Calculated properties

Calculations on N replacing O in baddeleyite-type hafnium dioxide (lowest-energy configuration for each charge state) with HSE06 hybrid DFT (remark: not checked against measurements) yield a lowest principal value of the elastic dipole tensor for q = -1, E_F = E_VBM (positive = expansive) of 0.7 eV, a P_2 (principal elastic dipole components ordered P_1 ≤ P_2 ≤ P_3, positive = expansive), q = -1, E_F = E_VBM of 1.4 eV and a P_1 in the -1 charge state for E_F = E_v (elastic dipole principal values ordered P_1 ≥ P_2 ≥ P_3, positive for dilatation of the crystal) of 5.8 eV.
With DFT (PBEsol), we obtain for interstitial As in 4H-silicon carbide (lowest-energy state along the hop path) (remark: a rival form or path lies close; the supercell may bias an open shell's anisotropy; not checked against measurements) a lowest principal value of the elastic dipole tensor for q = +1, E_F = E_VBM (positive = expansive) of 31.6 eV, a P_2 (principal elastic dipole components ordered P_1 ≤ P_2 ≤ P_3, positive = expansive), q = +1, E_F = E_VBM of 32.0 eV and a P_1 in the +1 charge state for E_F = E_v (elastic dipole principal values ordered P_1 ≥ P_2 ≥ P_3, positive for dilatation of the crystal) of 50.6 eV.
Calculations on Sc replacing Ga in wurtzite gallium(III) nitride (lowest-energy configuration for each charge state) with HSE06 hybrid DFT (remark: not checked against measurements) yield a P_min (q = 0), lowest principal value of the elastic dipole tensor P_ij (P > 0 for expansion) of 5.1 eV, a middle principal value of the elastic dipole tensor P_ij at q = 0 (positive = expands the crystal) of 7.9 eV and an elastic dipole tensor, max. principal value (q = 0, > 0 for expansion) of 7.9 eV.
Calculations on Si replacing N in wurtzite aluminum nitride [P63mc] (lowest-energy configuration for each charge state) with r2SCAN meta-GGA (remark: not checked against measurements) yield a P_min (q = 0), lowest principal value of the elastic dipole tensor P_ij (P > 0 for expansion) of 19.8 eV, a middle principal value of the elastic dipole tensor P_ij at q = 0 (positive = expands the crystal) of 25.1 eV and an elastic dipole tensor, max. principal value (q = 0, > 0 for expansion) of 26.5 eV.